ZnCd2Te3 (I-4m2) by DFT-PBEsol => mean atomic volume 32.0 Å³/atom
Ge4As2BrI (Cm) by DFT-PBE => mean atomic volume 25.8 Å³/atom